Computed values

compound	space group	system	method	result
Zn$_2$MnWS$_6$	P1	-	r2SCAN+rVV10	crystal density 4.92 g/cm3; energy above the lowest-energy combination of other phases 67 meV per atom; cohesion energy 4.21 eV/atom; DOS at the Fermi level 0.15 per eV per atom
PbYO	R$\bar{3}$m	spin polarization neglected	r2SCAN+rVV10	crystal density 7.96 g/cm3; cohesion energy 5.63 eV/atom; DOS at the Fermi level 0.499 per eV per atom